First-principles data

r2SCAN+rVV10 gives TiCsPo2 [C2/c, No. 15] a magnitude of the Ti quadrupole coupling constant of 18.0 MHz, a highest NQR transition frequency for Ti of 3.86 MHz, a principal EFG component Vzz at the Po site of 11.1 ×10²¹ V/m² and a Po quadrupolar asymmetry parameter ηQ of 0.30. r2SCAN meta-GGA predicts that β-LaSc3B4O12 has a magnitude of the Sc quadrupole coupling constant of 25.4 MHz and a highest NQR transition frequency for Sc of 5.36 MHz. r2SCAN meta-GGA predicts that NaScNbP3O12 [R3c, No. 161] has a magnitude of the Sc quadrupole coupling constant of 3.08 MHz, a highest NQR transition frequency for Sc of 0.660 MHz, a principal EFG component Vzz at the Nb site of -1.97 ×10²¹ V/m², a Nb quadrupolar asymmetry parameter ηQ of 0.00, a magnitude of the Nb quadrupole coupling constant of 15.3 MHz and a highest NQR transition frequency for Nb of 2.55 MHz. r2SCAN+U gives Ga2CuCaBa2F14 [C2/c, No. 15] a magnitude of the Ca quadrupole coupling constant of 2.34 MHz, a highest NQR transition frequency for Ca of 0.463 MHz, a principal EFG component Vzz at the Cu site of -20.9 ×10²¹ V/m², a Cu quadrupolar asymmetry parameter ηQ of 0.77, a magnitude of the Cu quadrupole coupling constant of 111 MHz and a highest NQR transition frequency for Cu of 60.7 MHz.